NaInGe2O6 [C2/c]
functional: r2SCAN
mean electron effective mass: 0.34 m_e

akimotoite (MgSiO3) [R-3]
functional: r2SCAN
mean electron effective mass: 0.41 m_e

Sr2Pb [Pnma, orthorhombic]
functional: r²SCAN+rVV10
mean electron effective mass: 0.19 m_e

CdTaSbO6 [P312]
functional: r2SCAN
mean electron effective mass: 0.42 m_e

Ag3TaTe4 [P-43m]
functional: r2SCAN
mean electron effective mass: 1.18 m_e

CaMnPH [P4/nmm]
functional: r2SCAN
mean electron effective mass: 1.51 m_e

GeCl2 [P41212, tetragonal]
functional: r2SCAN
mean electron effective mass: 0.73 m_e

NaLi4ReO6 [C2]
functional: r2SCAN
mean electron effective mass: 2.41 m_e

Pb2OIF [Cmme, orthorhombic]
functional: r2SCAN
mean electron effective mass: 0.33 m_e

Na4CuAuSb2 [Pnnm, orthorhombic]
functional: r²SCAN+rVV10
mean electron effective mass: 0.35 m_e

alpha-CsPbI3 [Pm-3m, cubic]
functional: r²SCAN+rVV10
mean electron effective mass: 0.21 m_e

MoAsTe2 [P-3m1]
functional: r2SCAN
mean electron effective mass: 0.90 m_e

CdGeSb2Br4 [P3m1, trigonal]
functional: r2SCAN
mean electron effective mass: 0.34 m_e

CdSiP2 chalcopyrite
functional: r²SCAN+rVV10
mean electron effective mass: 0.36 m_e

K3OBr [Pm-3m]
functional: r²SCAN+rVV10
mean electron effective mass: 0.40 m_e

WMo2Se4S2 [P3m1, trigonal]
functional: r²SCAN+D4
mean electron effective mass: 0.80 m_e

hexagonal GeSb2Te4
functional: r²SCAN+rVV10
mean electron effective mass: 0.15 m_e

Tl2Ti2O5 [C2/m, monoclinic]
functional: r2SCAN
mean electron effective mass: 0.56 m_e

Zn4P2Se [P42/nmc]
functional: r2SCAN
mean electron effective mass: 0.30 m_e

AgGaTeSe [Pna21, orthorhombic]
functional: r²SCAN+rVV10
mean electron effective mass: 0.11 m_e

YAl3C3 [R3m]
functional: r²SCAN+rVV10
mean electron effective mass: 0.51 m_e

TcAlSi [C2/m, monoclinic]
functional: r²SCAN+rVV10
mean electron effective mass: 0.59 m_e

spinel CdAl2O4 [Fd-3m]
functional: r2SCAN
mean electron effective mass: 0.35 m_e

LaMg3N3 [P63/m, hexagonal]
functional: r2SCAN
mean electron effective mass: 0.41 m_e

Ba2TiPoO6 [R-3, rhombohedral]
functional: r2SCAN
mean electron effective mass: 1.88 m_e

IrSeBr [F-43m, cubic]
functional: r²SCAN+rVV10
mean electron effective mass: 0.45 m_e

GaSbO4 [P2/c, monoclinic]
functional: r2SCAN
mean electron effective mass: 0.24 m_e

LiBa2CuAs2 [Pmma]
functional: r2SCAN
mean electron effective mass: 0.46 m_e

Hg2SO4 [Pmma, orthorhombic]
functional: r²SCAN+D4
mean electron effective mass: 0.35 m_e

ZnGeAs2 [Pna21]
functional: r²SCAN+rVV10
mean electron effective mass: 0.22 m_e

Li2Ca3AgSb3 [Amm2, orthorhombic]
functional: r2SCAN
mean electron effective mass: 0.37 m_e

clinopyroxene CaZnGe2O6
functional: r2SCAN
mean electron effective mass: 0.36 m_e